First-principles data

1. CsK2LiCl4 (cesium potassium lithium chloride) [No. 65]: r2SCAN (remark: doubtful: the cell and its end members may not have kept one structure) ΔE_mix vs. Cmmm CsK3Cl4 and Cmmm CsLi3Cl4 -7.790 meV per atom